First-principles data

## clean strained Ge(001)-(2×1), ε∥ = −3.0%, neutral Sn atom on Ge's site, surface cell area 1.20 nm²
rev-vdW-DF2//r2SCAN+rVV10 results
remark: r2SCAN+rVV10 missed its lab check; includes a rearrangement of the surface
segregation energy from the ninth atomic layer to the third atomic layer (under a dimer row) (negative if favourable): -0.22 eV
segregation energy from the ninth atomic layer to the fourth atomic layer (under a dimer row) (negative if favourable): -0.06 eV

## Ca-Nb co-doped wurtzite GaN with 25% Ca and 12.5% Nb on the cation sites, zero stress, one Ga₃₀Ca₁₂Nb₆N₄₈ special quasirandom structure (SQS), single-domain
r2SCAN+rVV10 results
remark: functionals disagree widely
clamped-ion piezoelectric constant e33: -0.79 C/m²
internal-strain part of the piezoelectric constant e33: 1.06 C/m²

## TiN(100) after 2.8 per nm² N-to-3 Cl replacements on the bare surface, recoil ejection of Ti from the surface, out-of-plane outward kick to Ti, recoil energy 9.7 eV, surface bonds 1 Ti-N and 4 Ti-Cl, 0.48 Å below the highest atom, 0.71 nm² cell, T 0 K, one MD run
r2SCAN molecular dynamics results
force pulling the Ti back (at 8.67 fs): 2.49 eV/Å
force pulling the Ti back (at 18.09 fs): 1.38 eV/Å
force pulling the Ti back (at 26.35 fs): 2.50 eV/Å
force pulling the Ti back (at 37.24 fs): 3.91 eV/Å
force pulling the Ti back (at 50.48 fs): 2.81 eV/Å
force pulling the Ti back (at 64.02 fs): 1.95 eV/Å

## α-cristobalite SiO2(101) with 4.9 single silanols per nm², band of the C-H stretch of CH bonded to two C and Ru (the lower in wavenumber of 2 such; 3 modes per cell) at the reacting site after the step Ru(chd)(CO)3 → Ru(chd)(CO)2* + CO (chd = 1,3-cyclohexadiene), 1.6 nm² cell
r2SCAN+rVV10 results
remark: such values missed their lab check in r2SCAN+rVV10; the product may have lower forms
harmonic wavenumber of the band's lowest mode: 3118 cm-1
harmonic wavenumber of the band's highest mode: 3134 cm-1

## p(2×2)-reconstructed Si(100) slab (initially adsorbate-free, tilted dimers) with F added at a surface density of 16.9 nm⁻², recoil ejection of F from the surface, primary knock-on atom F in the topmost position, 1 F–Si bond to the slab, directed along the normal toward vacuum, 1.18 nm² cell, 0 K
r2SCAN results
remark: Bader's method divides the host's own bonds unreliably
mean Bader charge of the Si bonded to it (before the kick): 2.33 e

## clean monoclinic HfO₂(001) slab, C atom (in C6H15O3Si; bonded to 2 H, O and C; C-O 1.45 Å, C-C 1.51 Å; one of 2 alike) of reacted Si(OEt)4 (split into C6H15O3Si (on Hf and O) and C2H5O (on Hf)), surface coverage 0.95 nm⁻²
HSE06 ΔSCF on r2SCAN+rVV10 geometries results
remark: its lab check passed, but had no case like this; the surface is metastable, as it has a lower form; other products may be lower
core-level C 1s binding energy (from the vacuum level of the adsorbate-free surface, calibrated to one measured line): 292.74 eV

## β-gallium(III) oxide, pair made of a calcium substitutional on gallium and an indium substitutional on gallium, charge 0, spin 1/2, on the Ga site with 6 O at a mean 2.00 Å and the Ga site with 6 O at a mean 2.00 Å, about C1 symmetry, nucleus: O with 3 Ga at 1.86 to 1.95 Å, 2.76 Å from the atom with the most spin
HSE06 results
isotropic ¹⁷O hyperfine coupling a: -8.17 MHz
axial ¹⁷O hyperfine coupling b (A∥ = a + 2b): -7.42 MHz
quadrupole coupling eQVzz/h of ¹⁷O: 6.64 MHz
field-gradient asymmetry η: 0.15
net spin on the atom (in its Voronoi cell): 0.040 electrons
net s spin on the atom (in its PAW sphere): 0.001 electrons

## cubic zinc telluride, tin substitutional on tellurium, defects of charge -2 at 1 × 10²⁰ cm⁻³, no scattering by free electrons or holes
PBEsol (partly with r2SCAN force constants) + T-matrix and Boltzmann transport results
remark: the same calculation in r2SCAN missed its lab check on dopants that give free carriers; the defect's scattering is probably a little low; the change in the bonds probably reaches beyond the atoms calculated
lattice thermal conductivity at 200 K: 21.3 W/(m K)
lattice thermal conductivity at 400 K: 11.2 W/(m K)
lattice thermal conductivity at 600 K: 7.12 W/(m K)

## the reaction chd* → cyclo[CH2CHCHCHCHCH]* + H* on Ru(0001) precovered with 3.1 Me-amd per nm², 1.59 nm² cell, Me-amd: N,N'-dimethylacetamidinate, chd: 1,3-cyclohexadiene
r2SCAN+rVV10//rev-vdW-DF2 results
remark: the same calculation in rev-vdW-DF2 missed its lab check on clean surfaces' barriers; it binds differently on the clean surface; the clean surface's cell may differ in width
energy of the transition state less that on the clean surface, both relative to the gas: 2.56 eV

## bixbyite indium(III) oxide, pair made of a gallium substitutional on indium and an indium vacancy, at In sites with 6 O neighbors (average 2.19 Å) and 6 O neighbors (average 2.19 Å), spin moment 0 μB in the -1 charge state and 1 μB in the -2 charge state, with the -1 charge state in a metastable structure
DD-r2SCAN results
remark: a lower electronic state was found; one charge is never the lowest (negative U); from an extrapolated curve; such values missed their lab check
relaxation energy (charge -2, from the geometry of charge -1): 4.19 eV

## α-Al₂O₃ (0001) (hydroxylated, bridging OH: 15.3 nm⁻²), surface O atom (bonded to H and 2 Al, and to Cr of the adsorbate; donating 2 H bonds to O; 0.2 Å above the adsorbate-free surface's top heavy atom) beside the adsorbed product of the step Cr(CO)6 → Cr(CO)5* + CO, surface coverage 0.73 nm⁻²
HSE06 ΔSCF on r2SCAN+rVV10 geometries results
remark: its lab check passed, but had no case like this; the product may have lower forms
core-level O 1s binding energy (from the vacuum level of the adsorbate-free surface, calibrated to one measured line): 535.67 eV
core-level O 1s binding-energy shift (relative to the substrate's own line): 1.51 eV

## reaction of Co(CH₂CHCH₂)(CO)₃ with HI to form CoI(CO)₃ and CH₃CHCH₂ in the gas phase
ωB97X-D3(BJ) results
activation entropy at 298 K and 1 bar (from separated reactants, singlet path): -142.4 J/(mol K)
zero-point contribution to the activation enthalpy (from separated reactants, singlet path): -0.1 kJ/mol